Computed values

Task: estimate the PET-OMAD-S (machine-learned potential) result for fluorite-type CoSi2 (Fm-3m) (+2% biaxial strain in the (001) plane, other dimensions held).
Answer: E_strained − E_unstrained 13.21 meV per atom and average in-plane stress (σxx + σyy)/2 (tensile > 0) 7.570 GPa

Task: estimate the PBEsol result for MgHg₃SeTe₃ (R3m) (+1.6% (0001) biaxial strain).
Answer: E_strained − E_unstrained 3.687 meV per atom and average in-plane stress (σxx + σyy)/2 (tensile > 0) 1.112 GPa

Q: What does rigid-ion Morse (force field) give for cuprite (Cu₂O) (+2.25% [111] uniaxial strain)?
A: The E_strained − E_unstrained is 1.077 meV per atom and the longitudinal stress in uniaxial tension (+) or compression (−) is 1.187 GPa.

Q: What does MACE-MPA-0+D3(BJ) (machine-learned potential) give for BiSbAlS4Br (Cm) (-2.4% biaxial strain in the (001) plane, other dimensions held)?
A: The E_strained − E_unstrained is 10.12 meV per atom and the average in-plane stress (σxx + σyy)/2 (tensile > 0) is -3.086 GPa.

Q: What does LAK give for AlB₂N₃ (Imm2) (+1% (010) biaxial strain)?
A: The E_strained − E_unstrained is 2.675 meV per atom and the average in-plane stress (σxx + σyy)/2 (tensile > 0) is 6.705 GPa.

Q: What does PBEsol give for CdBe₂S₂Se (Imm2) (-0.8% [100] uniaxial strain)?
A: The E_strained − E_unstrained is 0.389 meV per atom and the longitudinal stress in uniaxial tension (+) or compression (−) is -0.875 GPa.

Q: What does r²SCAN give for Ga₂PSb (R3m) (+1.2% (0001) biaxial strain)?
A: The E_strained − E_unstrained is 3.137 meV per atom and the average in-plane stress (σxx + σyy)/2 (tensile > 0) is 1.687 GPa.

Q: What does r²SCAN give for ZrNbAs (I4/mmm) (-1.6% (001) biaxial strain) (remark: doubtful)?
A: The E_strained − E_unstrained is 9.391 meV per atom.

Task: estimate the MACE-MPA-0 (machine-learned potential) result for YPd (Cmcm) (+2.4% [010] uniaxial strain).
Answer: E_strained − E_unstrained 2.802 meV per atom and longitudinal stress in uniaxial tension (+) or compression (−) 1.578 GPa

Q: What does TM give for Al2SnSe (I-42d) (+3% biaxial strain in the (110) plane, other dimensions held)?
A: The E_strained − E_unstrained is 16.33 meV per atom and the average in-plane stress (σxx + σyy)/2 (tensile > 0) is 3.348 GPa.

Q: What does SevenNet-l3i5 (machine-learned potential) give for PdNiGe (P4/nmm) (+1% [001] uniaxial strain)?
A: The E_strained − E_unstrained is 0.612 meV per atom and the longitudinal stress in uniaxial tension (+) or compression (−) is 1.386 GPa.

Task: estimate the LDA result for InBiO₄ (P2/c) (+1.5% (001) biaxial strain).
Answer: E_strained − E_unstrained 4.148 meV per atom and average in-plane stress (σxx + σyy)/2 (tensile > 0) 3.335 GPa